| Formula | Symmetry | System | Functional | Remark | Formation enthalpy [eV per atom] | experiment |
|---|---|---|---|---|---|---|
| ordered Sc<sub>0.5</sub>In<sub>0.5</sub>N | C2/m | - | PBEsol | - | -0.93 | - |
| hafnium(IV) telluride | P-3m1 | ultrathin sheet, 1 layer | vdW-DF-cx | doubtful: it includes the strain energy of another functional's geometry | -0.70 | - |
| iron monoselenide | P4/nmm | - | rev-vdW-DF2 | doubtful | -0.28 | formation enthalpy = -69 kJ/mol (298 K) |
| Pd<sub>2</sub>SrAs<sub>2</sub> | I4/mmm | - | MACE-MPA-0 (machine-learned potential) | - | -0.78 | - |
| Pt<sub>2</sub>RuNi<sub>3</sub> | C2/m | - | PBE | doubtful: it includes the strain energy of another functional's geometry | 0.02 | - |
| Mg3Al2Cd2 | Cm | - | r2SCAN | doubtful: it includes the strain energy of another functional's geometry | 0.05 | - |
| scandium sesquitelluride | R-3m | ultrathin sheet, 1 layer | PBE+D2 | doubtful: it includes the strain energy of another functional's geometry | -1.09 | - |
| Ga<sub>2</sub>AlIn<sub>9</sub>Te<sub>3</sub>Se<sub>9</sub> | P31m | - | PBE+D3(BJ) | - | -0.42 | - |
| ordered Mg<sub>0.25</sub>Zn<sub>0.75</sub>O | Pm-3m | - | PBE | - | -1.65 | - |
| ordered LiAl<sub>0.75</sub>Ga<sub>0.25</sub>C | P-43m | - | PET-OMAD-S (machine-learned potential) | - | -0.07 | - |
| orthorhombic stannous sulfide | Pnma | - | rVV10 | - | -0.62 | formation enthalpy = -100 kJ/mol (298 K) |
| ordered PbTe<sub>0.25</sub>S<sub>0.75</sub> | Pm-3m | - | LDA | - | -0.47 | - |